{"compound": "2×1-reconstructed clean Ge(001)", "system": "reaction SiH4(g) → SiH3* + H* (dissociative adsorption; SiH3 goes to the Ge atom and H to the B atom) at the two atoms of one dimer (bare Ge and bare B), 2.56 nm² supercell", "method": "RPBE//r²SCAN+rVV10", "remark": "r2SCAN+rVV10 missed its lab check on barriers; a higher saddle may lie on the way; the saddle covers only a later part of the step; the saddle covers only part of the step", "energy barrier of the reverse step [eV]": 1.14}
{"compound": "pristine anatase TiO2(101)", "system": "C atom (bonded to H, N and C; one of 2 alike) of intact adsorbed pyridine, θ = 0.86 nm⁻²", "method": "r²SCAN+rVV10", "C–H bond length [Å]": 1.08, "C–N bond length [Å]": 1.34, "r(C-C) [Å]": 1.39, "perpendicular height above the outermost heavy atom of the adsorbate-free substrate [Å]": 2.0}
{"compound": "(Sc,V)-codoped HfO2 in the non-polar Pbcn phase, with Sc on 9.38% and V on 9.38% of cation sites", "system": "σ = 0, single SQS configuration, Hf26Sc3V3O64", "method": "DFT (PBEsol)", "remark": "not checked against measurements", "energy relative to the polar orthorhombic Pca2_1 phase [meV per formula unit]": 23.3}
{"compound": "Si0.5Ge0.5(100)-(2×1), with one F on each dimer atom", "system": "etch step (*Ge)(*Si)(*SiF)GeF + F(g) → (*Ge)(*Si)GeF2 + *SiF• (F• breaking the Ge-Si dimer bond, from the Ge side), at a site where one Ge atom starts bonded to F at 1.74, Si at 2.40, Si at 2.47, Ge at 2.44 Å, 1.22 nm² cell", "method": "HSE06-D3(BJ)//r²SCAN+rVV10 with a ωB97M-V cluster correction", "remark": "not checked against measurements; one random arrangement of the alloy", "E(product) − E(separated reactants) [eV]": -3.11}
{"compound": "NiAl(110) (clean surface)", "system": "Cl atom (bonded to Nb) of intact adsorbed NbCl5, θ = 1.08 nm⁻²", "method": "r²SCAN ΔSCF on r²SCAN+rVV10 geometries", "remark": "not checked against measurements", "initial-state part of the Cl 2p3/2 shift (relative to Cl bonded to Nb in gaseous NbCl5, a mean over 5 such atoms, after adding the adsorbate-free surface's work function) [eV]": -1.43}
{"compound": "amorphous Ga-Zn-O with Ga:Zn = 2:1", "system": "O atom (bonded to 2 Ga and 2 Zn; 3.81 Å from the defect) at an O vacancy with one H 2.6 Å away (charge -1; as H on metal; the missing O was bonded to 3 Ga; the metals nearest to the vacant site are Ga at 1.4 Å, Ga at 1.6 Å, Ga at 2.2 Å, Ga at 3.4 Å and Zn at 3.4 Å)", "method": "DFT (r2SCAN)", "remark": "not checked against measurements; a learned potential made the glass; metals trap two of the electrons; without the cell's charged background, about 0.2 eV higher per unit of positive charge; with the core hole its sign may differ", "initial-state O 1s core-level binding energy shift relative to the O average in the defect-free film [eV]": -0.59, "O 1s BE shift (initial state only, same atom, defective minus pristine) [eV]": -0.17}
{"compound": "N vacancy with 2 H atoms added near the interface between Al2O3 and GaN(0001)", "system": "distance from interface 1 1.5 Å, within GaN, (0001) Ga-face in contact with Al2O3", "method": "DFT (r2SCAN)", "remark": "one site in one model; the defect moves or rebonds away from this site; includes a wider rearrangement of the stack; the passivant doesn't stay bonded at the defect; its depth differs with its charge; not checked against measurements", "reaction energy ΔE of passivation by atom exchange with H2 molecules, for a Fermi level in the middle of the GaN band gap (ΔE < 0 if exothermic) [eV]": 0.94}
{"compound": "a-In2O3", "system": "O atom (bonded to 4 In; 2.79 Å from the defect) at an O vacancy with one H 2.5 Å away (charge -1; as H on metal; the missing O was bonded to 3 In; the metals nearest to the vacant site are In at 1.7 Å, In at 2.0 Å, In at 2.5 Å, In at 3.3 Å and In at 4.0 Å)", "method": "DFT (r2SCAN)", "remark": "such values missed their lab check; a learned potential made the glass; it may ionize in a larger cell; metals trap two of the electrons, and in HSE06 such forms are almost never as stable as charge +1", "¹⁷O QCC (C_Q) [MHz]": -1.95, "η (EFG)": 0.77}
{"compound": "baddeleyite-type HfO2", "system": "Ta_{Hf}–Sn_{Hf}, spin magnetic moments of 1 and 0 μB in charge states 0 and -1, respectively", "method": "DD-r²SCAN", "remark": "one charge is never the lowest (negative U)", "ΔQ in the one-dimensional configuration coordinate diagram (0/-1) [amu^½ Å]": 2.00, "largest single-atom relaxation between charge states 0 and -1 [Å]": 0.18}
{"compound": "individual Au atom on the (10-10) surface of Ru", "method": "r²SCAN+rVV10", "remark": "this method missed its lab check on metal adatoms; the slab's magnetism may be an artefact", "adatom binding energy relative to the free atom (negative = bound) [eV]": -4.054}
{"compound": "corundum (Al2O3)", "system": "Mg_{Al}–C_{Al}, charge +1, spin 1/2, about C1 symmetry, nucleus: Al with 6 O at 1.86 to 1.96 Å, 1.91 Å from the atom with the most spin", "method": "hybrid DFT (HSE06)", "²⁷Al quadrupolar coupling constant [MHz]": 1.88, "quadrupole asymmetry parameter": 0.72, "Voronoi spin population of the atom [electrons]": -0.006, "site-projected net spin of s character (PAW sphere) [electrons]": -0.002, "net p-electron spin within the atom's projector augmented-wave sphere [electrons]": -0.004, "d-orbital spin population in the atom's PAW sphere [electrons]": -0.002}
{"compound": "the transition state of the gas-phase ligand exchange PtF6 + SiH2Cl2 → PtClF5 + SiH2ClF", "system": "triplet path, step 1 of 2", "method": "ωB97X-D3(BJ)", "Pt–F distance (bond broken in the reaction) [Å]": 2.09, "MBO(Pt–F) for the bond broken during the reaction": 0.28, "Si–Cl distance (bond broken in the reaction) [Å]": 2.52, "MBO(Si–Cl) for the bond broken during the reaction": 0.47, "Pt–Cl distance (bond formed in the reaction) [Å]": 4.01, "Mayer bond order (MBO) of the Pt–Cl bond created during the reaction": 0.00}
{"compound": "a single Re adatom on bare MgO(100)", "method": "transition-state theory on r²SCAN+rVV10", "remark": "this method missed its lab check on barriers; assumes that the spin changes freely along the path", "k_hop per path along the easiest direction (T = 25 °C) [s⁻¹]": 37000, "k_hop per path along the easiest direction (T = 100 °C) [s⁻¹]": 1.5e+06, "k_hop per path along the easiest direction (T = 250 °C) [s⁻¹]": 1e+08, "k_hop per path along the easiest direction (T = 400 °C) [s⁻¹]": 1e+09}
{"compound": "amorphous Ga-Zn oxide (Ga:Zn = 1:5)", "system": "O atom (neighbours Ga at 1.83 Å (which has 4 O), Zn at 1.94 Å (4 O), Zn at 1.98 Å (5 O)), defect-free, quenched sample 5, 1 eV broadening, energy scale calibrated to ZnO's measured peak", "method": "LAK with a full core hole on r²SCAN geometries", "remark": "not checked against measurements; a learned potential made the glass", "oxygen K-edge photoabsorption cross section at peak 1 of 3 [Mb]": 1.04, "O K-edge XAS peak cross-section (peak 2 of 3) [Mb]": 0.43, "absolute height of the 3rd of 3 oxygen K-edge absorption peaks [Mb]": 0.39}
{"compound": "cubic Y2O3", "space_group": "Ia-3", "system": "N on O's site next to Si on Y's site, charge 0, on the Y site with 6 O at 2.25 to 2.33 Å, atom: O with 1 Si at 1.73 Å and 3 Y at 2.43 to 2.47 Å, 1.7 Å from the defect", "method": "HSE06 ΔSCF on r²SCAN geometries", "remark": "such values missed their lab check", "O 1s BE shift vs. pristine crystal [eV]": 0.89}
{"compound": "amorphous In-Ga-O with In:Ga = 1:2", "system": "Ga atom (bonded to 5 O; 3.36 Å from the defect) (the higher in coupling of 2 such) at an O vacancy holding one H (charge -1; as H on metal; the missing O was bonded to 2 In and 2 Ga; nearest metals In at 1.8 Å, Ga at 2.0 Å, In at 2.1 Å, Ga at 2.5 Å and Ga at 3.7 Å)", "method": "DFT (r2SCAN)", "remark": "such values missed their lab check; a learned potential made the glass; metals trap two of the electrons, and in HSE06 such forms are almost never as stable as charge +1", "⁷¹Ga C_Q [MHz]": -10.0, "η (EFG)": 0.82}
{"compound": "slab model of the monoclinic ZrO2 (001) surface (P21/c, free-standing, 6 cation layers)", "system": "2×1 cell, bare, 1 Ti_Zr per 54 Å² cell, dopants in the middle layers", "method": "one-shot HSE06 on r²SCAN+rVV10 orbitals and geometries", "remark": "not checked against measurements", "solution energy with chemical potentials set by rutile TiO2 and m-ZrO2 [eV per Ti]": 0.295}
{"compound": "amorphous In-Ga-Zn oxide (In:Ga:Zn = 1:3:6)", "system": "O atom (of a hydroxyl; neighbours Zn at 1.94 Å (which has 4 O), Zn at 1.99 Å (5 O), Zn at 2.07 Å (5 O); H at 0.991 Å; 0.99 Å from the defect) at interstitial H (charge +1; as a hydroxyl; nearest metals Zn at 2.3 Å, Zn at 2.4 Å, Zn at 2.5 Å, Ga at 2.8 Å and Zn at 2.8 Å)", "method": "r²SCAN with a full core hole", "remark": "such values missed their lab check; a learned potential made the glass", "oxygen K-edge absorption threshold shift ΔE relative to the same atom in the absence of the defect [eV]": 2.24, "O K-edge XAS centroid shift vs. the same atom in the defect-free structure [eV]": 1.02}
{"compound": "the reaction CCHCHCHCC* + O* → CCCHCHCC* + OH* on Ir(100)", "method": "rev-vdW-DF2", "remark": "not checked against measurements", "surface reaction energy ΔE, each adsorbate in its own cell [eV]": -0.36}
{"compound": "ZrHfO4", "space_group": "Pc, #7", "system": "W_{Hf}–Al_{Hf}, polar orthorhombic phase, Hf and Zr in alternate (001) planes, charge -2, spin 3/2, about C1 symmetry, nucleus: Zr with 7 O at 2.05 to 2.29 Å, 3.42 Å from the atom with the most spin", "method": "r²SCAN on HSE06 geometries", "remark": "not checked against measurements", "C_Q(⁹¹Zr) [MHz]": -16.7}
{"compound": "GaN(10-10) whose top Ga and N atoms carry one NH2 and one H respectively, after F has displaced 4.1 NH2 per nm²", "system": "reaction NH2(surface) + 1/2 F2(g) → F(surface) + 1/2 N2(g) + H2(g), 0.99 nm² supercell", "method": "r²SCAN+rVV10", "remark": "not checked against measurements", "mean ΔE_rxn from zero up to this coverage [eV]": -2.68}
{"compound": "interfacial Si dangling bond with two Si and one Ge neighbours at HfO2/SiO2 on Si0.75Ge0.25(001) coherently strained to Si", "system": "0.4 Å into the Si0.75Ge0.25 from interface 1, the upper (001) face of Si0.75Ge0.25 against SiO2, total charge 0, reaction: Si• + HCl → Si-Cl + H", "method": "r²SCAN+rVV10", "remark": "one path at one site in one model; the released atom ends up bonded, not free; an end point may not be fully relaxed; not checked against measurements", "E_a,fwd [eV]": 1.26}
{"compound": "HfSiO4", "space_group": "I41/amd", "system": "B on Si's site next to interstitial H, charge -1, spin 1/2, about C1 symmetry, nucleus: Hf with 8 O at 2.10 to 2.35 Å, 3.41 Å from the atom with the most spin", "method": "DD-PBE0 on HSE06 geometries", "remark": "this charge is never the stable one; the isotropic part lacks core polarization", "A_iso(¹⁷⁷Hf) [MHz]": 28.1, "¹⁷⁷Hf anisotropic hyperfine parameter b (A∥ = a + 2b) [MHz]": 1.27}
{"compound": "La2Si2O7 (amorphous)", "system": "reaction Si-O + H2 → Si-H + H-O of one molecule with one Si-O bond, attack on Si with 4 O ligands, at one bond of length 1.59 Å selected for a low TS, leaving O attached to 1 Si and 2 La at 94° and 114° relative to the bond", "method": "r²SCAN on r²SCAN+rVV10 geometries", "remark": "the same calculation in r2SCAN+rVV10 missed its lab check on reaction energies; a learned potential made the glass; other bonds change too; the search is unsure in glasses with a metal; the attacked bond doesn't fully break", "product-state energy with the free molecule plus empty glass as the zero of energy (negative = more stable) [eV]": 1.03}
{"compound": "amorphous In-Ga-Zn oxide (In:Ga:Zn = 2:1:3)", "system": "O atom (bonded to 2 In and 2 Ga; 3.66 Å from the defect) at interstitial H (charge -1; as a hydroxyl; nearest metals Zn at 2.4 Å, Ga at 2.5 Å, Ga at 2.5 Å, Ga at 2.6 Å and Zn at 3.3 Å)", "method": "DFT (r2SCAN)", "remark": "not checked against measurements; a learned potential made the glass; metals trap two of the electrons, and in HSE06 such forms are almost never as stable as charge +1; includes a lasting rearrangement of the glass; without the cell's charged background, about 0.2 eV higher per unit of positive charge; with the core hole its sign may differ", "initial-state O 1s core-level binding energy shift relative to the O average in the defect-free film [eV]": 0.71, "O 1s BE shift (initial state only, same atom, defective minus pristine) [eV]": 0.05}
{"compound": "clean Ge(001)-2×1", "system": "reaction GeH3SiH3(g) → GeH2SiH3* + H* (dissociative adsorption) at the two atoms of one dimer (bare Ge and bare Ge), 2.56 nm² cell", "method": "r²SCAN+rVV10", "TS distance between the two Ge atoms that become bonded [Å]": 2.93, "TS distance between the H and Ge atoms that become bonded [Å]": 1.66, "TS bond length of the Ge–H bond that is cleaved [Å]": 1.87, "ν_i(TS), lower bound [1/cm]": 245}
{"compound": "4H-SiC", "space_group": "P63mc, #186", "system": "F_{i}–Ga_{Si}, 4H polytype, charge 0, Cs symmetry, atom: the defect's F, with 1 C and 1 Ga as neighbours", "method": "HSE06 at r²SCAN's lattice", "Einstein frequency along the stiffest axis (all other atoms fixed) [1/cm]": 782}
{"compound": "zincblende ZnSe", "system": "H_{i} center, charge state +1, free-carrier scattering neglected, defect concentration 1 × 10²⁰ cm⁻³", "method": "r²SCAN + T-matrix and Boltzmann transport", "remark": "this method missed its lab check on dopants that give free carriers; the defect's scattering is probably a little low; rough, as an atom is too loosely held to be harmonic", "average inverse relaxation time for phonon-defect scattering at 0.5 THz [ns⁻¹]": 0.33, "average inverse relaxation time for phonon-defect scattering at 1 THz [ns⁻¹]": 16, "average inverse relaxation time for phonon-defect scattering at 1.5 THz [ns⁻¹]": 78, "average inverse relaxation time for phonon-defect scattering at 2 THz [ns⁻¹]": 49, "average inverse relaxation time for phonon-defect scattering at 3 THz [ns⁻¹]": 40}
{"compound": "lone Ta adatom on stepped Co(0001) at the B step (triangular microfacet)", "method": "transition-state theory on RPBE", "remark": "the same calculation in r2SCAN+rVV10 missed its lab check on barriers", "hop frequency per pathway for crossing the descending step at 25 °C [s⁻¹]": 3.6e-08, "hop frequency per pathway for crossing the descending step at 100 °C [s⁻¹]": 0.00033, "hop frequency per pathway for crossing the descending step at 250 °C [s⁻¹]": 11, "hop frequency per pathway for crossing the descending step at 400 °C [s⁻¹]": 3400}
{"compound": "wurtzite-structure AlN containing 16.7 at.% indium and 16.7 at.% gadolinium relative to total cations", "system": "σ = 0, Al32In8Gd8N48 SQS (one configuration), homogeneous P reversal, wurtzite → h-BN-like → inverted wurtzite", "method": "HSE06 on r²SCAN+rVV10 geometries", "remark": "not checked against measurements", "energy barrier for polarization reversal [meV per formula unit]": 282.9}
{"compound": "gaseous InH2(OMe)", "system": "name: dihydrido(methoxo)indium", "method": "binary-encounter-Bethe (BEB) theory on Hartree-Fock orbitals with an ωB97M-V threshold", "remark": "not checked against measurements", "total electron-impact ionization cross section at 10 eV [Å²]": 0.0443, "total electron-impact ionization cross section at 12 eV [Å²]": 0.370, "total electron-impact ionization cross section at 15 eV [Å²]": 1.32, "total electron-impact ionization cross section at 20 eV [Å²]": 3.24}
{"compound": "substitutional Y at the Hf site in an amorphous HfO2 stack between TiN(001) electrodes", "system": "2.4 Å from the outermost atomic plane of the electrode at interface 1, coordinated by 1 N and 5 O, 8.6×10¹³ cm⁻²", "method": "DFT (PBEsol)", "remark": "one site in one model; not checked against measurements", "E_f at the electrode's Fermi level vs. hcp Y and hcp Hf [eV]": -0.66}